Simulation summary

F-terminated m-HfO₂(1̄11) (18.3 F nm⁻²), C atom (bonded to O and Co; C-O 1.14 Å, C-Co 1.73 Å) of intact adsorbed CoCp(CO)2, adsorbed at a surface density of 0.76 × 10¹⁴ per cm² | r2SCAN ΔSCF on r2SCAN+rVV10 geometries (remark: its lab check passed, but had no case like this; the surface is metastable, as it has a lower form; a bond of the surface opens) | EB(C 1s) (adsorbate-free surface E_vac = 0, calibrated to one experimental line) 293.22 eV